Crystal & Space group & Case & Method & Result \\
\hline
La$_{3}$Ni$_{3}$Ir & Cmcm, no. 63 & - & r²SCAN & average partial charge on lanthanum by Bader partitioning 1.20 e; average partial charge on nickel by Bader partitioning -0.74 e; average partial charge on iridium by Bader partitioning -1.35 e \\
RaHf(AsO4)2 & C2/m & - & r2SCAN with spin–orbit coupling & energy separation of the spin-split valence bands 0.00 meV; valence-band spin-splitting coefficient α 0.00 eV Å; conduction band spin-splitting energy 0.00 meV; CB spin-splitting coefficient α 0.00 eV Å \\
Cs$_{2}$HgGeCl$_{6}$ & Fm-3m, no. 225 & - & r2SCAN+rVV10 shifted to the HSE06 gap & α$_{dir}$(589 nm) 0.00 per μm; ideal solar cell efficiency for a 0.5 μm thick absorber with direct absorption only 8.0 % \\
SrMgAg & P-62m & - & r²SCAN & Mg quadrupolar coupling constant C$_{Q}$ (absolute value) 2.54 MHz; highest zero-field quadrupole resonance frequency of the Mg nuclei 0.691 MHz \\
RaInP & Pnma, no. 62 & - & r2SCAN+rVV10 & percentage of solar radiation absorbed by an opaque slab 61 %; visible light transmission (VLT) through a 10 nm film 30 %; width of the hyperbolic region 0.00 eV; avg. Im ε$_{inter}$ for λ from 800 to 2500 nm 7.1 \\
ordered TlI$_{0.5}$Br$_{1.5}$ & Ibam, no. 72 & - & r2SCAN+rVV10 & band center ε_4p − E$_{VBM}$ of occupied Br states -1.80 eV \\
Li$_{3}$La$_{3}$InSi$_{2}$ & P-62m, no. 189 & - & r²SCAN & reflectance (λ = 450 nm) 53 %; reflectance (λ = 550 nm) 53 %; reflectance (λ = 633 nm) 50 %; reflectance (λ = 650 nm) 51 % \\
Sr$_{6}$Bi$_{2}$Al$_{12}$O$_{27}$ & R3, no. 146 & - & r²SCAN & first-neighbor distance r(Al–O) 1.74 angstrom; first-neighbor distance r(Bi–O) 2.18 angstrom; first-neighbor distance r(Sr–O) 2.47 angstrom \\
MnSb$_{2}$O$_{6}$Se & C2/c, no. 15 & - & r2SCAN+U & conduction-band effective mass 0.72 m_e \\
LiHf$_{2}$N$_{3}$ & Cmcm, no. 63 & - & r2SCAN shifted to the HSE06 gap & calculated blueshift of the absorption onset from the bandgap 0.03 eV; photon energy at which the direct absorption coefficient reaches 10 μm⁻¹ 3.88 eV; α$_{dir}$(589 nm) 6.9 per μm; ideal solar cell efficiency for a 0.5 μm thick absorber with direct absorption only 29.8 % \\
seligmannite PbCuAsS$_{3}$ & - & - & r²SCAN & electron effective mass m$_{e}$* along the a direction 0.29 m_e; conduction-band effective mass along c 0.49 m_e; b-axis electron effective mass 1.7 m_e \\
TiVO4 & Cm & - & r2SCAN+U & magnetization 0.17 T \\
Mn3Fe2Ge3O12 & Ia-3d & - & r2SCAN+U & Mn 3d electron count per atom (filled states) 5.1; band center ε_3d − E$_{VBM}$ of occupied Mn states -2.01 eV; Fe 3d electron count per atom (filled states) 5.6; band center ε_3d − E$_{VBM}$ of occupied Fe states -5.94 eV; Ge 4s electron count per atom (filled states) 0.5; band center ε_4s − E$_{VBM}$ of occupied Ge states -7.68 eV \\
BaRh$_{2}$Zn$_{3}$ & P6/mmm, no. 191 & - & r²SCAN & average partial charge on barium by Bader partitioning 1.23 e; average partial charge on rhodium by Bader partitioning -0.75 e; average partial charge on zinc by Bader partitioning 0.09 e \\
ZrVAl & P4mm, no. 99 & - & r²SCAN & real permittivity ε′ at 633 nm 0.99; ε″(633 nm) 26 \\
CaAg$_{2}$ZnF$_{8}$ & P-1, no. 2 & - & HSE06 & calculated min. direct gap 2.90 eV \\
Rh$_{6}$In$_{5}$Ga & Cmmm, no. 65 & - & r²SCAN & heat of formation -0.53 eV atom⁻¹ \\
Ba$_{4}$NiI$_{3}$ & P2/c, no. 13 & - & r2SCAN+rVV10 & Ba 5p electron count per atom (filled states) 6.0; band center ε_5p − E$_{VBM}$ of occupied Ba states -14.44 eV; Ni 3d electron count per atom (filled states) 9.1; band center ε_3d − E$_{VBM}$ of occupied Ni states -1.37 eV; I 5p electron count per atom (filled states) 5.7; band center ε_5p − E$_{VBM}$ of occupied I states -5.09 eV \\
AcRuPN & P4/nmm & - & r²SCAN & Bader volume averaged over Ac sites 22.9 Å^3; Bader volume averaged over Ru sites 16.3 Å^3; Bader volume averaged over P sites 11.9 Å^3; Bader volume averaged over N sites 16.2 Å^3 \\
FrRu(SO₄)₂ & No. 12 & 99Ru Mössbauer spectroscopy & r²SCAN & Ru isomer shift relative to Ru metal -0.73 mm/s; electric quadrupole interaction parameter eQV_zz for ruthenium -1.30 mm/s; ruthenium electric field gradient (V$_{zz}$) -16.7 ×10²¹ V/m²; η of the EFG at Ru 0.62 \\
CaNiF6 & R-3 & - & r2SCAN+U shifted to the HSE06 gap & refractive index extrapolated to infinite wavelength 1.67; ion-clamped dielectric constant 2.80; n(589 nm) 1.72; birefringence in the long-wavelength limit 0.014; Δn(589 nm) 0.017; Abbe number V$_{d}$ 21 \\
BaZn(SeO$_{3}$)$_{2}$ & P2$_{1}$/c, no. 14 & - & r²SCAN & O 2p electron count per atom (filled states) 5.0; band center ε_2p − E$_{VBM}$ of occupied O states -2.45 eV \\
Na2MgInF7 & Pnma & - & r²SCAN & hole effective mass along [100] 8.4 m_e; m$_{h}$* along c 15 m_e; m$_{h}$* along b 34 m_e \\
Ti$_{7}$VN$_{8}$ & Fm-3m, no. 225 & - & r²SCAN & small-sphere absorption in water over the 400–700 nm range 40 μm²/μm³; small-sphere absorption in water over the 700–1350 nm range 3.4 μm²/μm³ \\